Simulation summary

Formula  Symmetry  Theory  Energy of formation [eV/atom]
Hg4STe3  P3m1  PET-OMat-S (machine-learned potential)  -0.12
TiNbPd4  Pmmm  r2SCAN+SOC  -0.53